Computed values

Within r²SCAN+rVV10, an isolated slab of 6 cation layers cut parallel to the (100) plane of β-Ga2O3 (space group C2/m) (indexed on a 12.2 × 3.0 × 5.8 Å cell, 2×1 cell, bare, doped with 1 Si for Ga and 1 N for O per 35 Å² cell, dopants in the outermost cation layer) (remark: not checked against measurements) is found to have an avg. effective CN of Si of 4.0, an avg. bond length (Si) of 1.700 Å, a ⟨q_Bader⟩ of Si of 3.15 e, a mean N–cation coordination number of 3, an avg. bond length (N) of 1.860 Å and a ⟨q_Bader⟩ of N of -1.85 e.
a substrate-free ZrO2 film with a thickness of 6 cation layers, cut parallel to the (111) plane of the polar Pca21 crystal (polarization along c, 1×2 cell, OH⁻-capped positive face and H⁺-capped negative face with 2 of each per cell, 1 Si replacing Zr per 92 Å² cell, dopants at the film center) was studied in r²SCAN+rVV10 (remark: not checked against measurements), where its avg. effective CN of Si equals 4.3, its avg. bond length (Si) equals 1.736 Å, its ⟨q_Bader⟩ of Si equals 3.18 e and its average change in bond vectors far from the dopants equals 0.05 Å.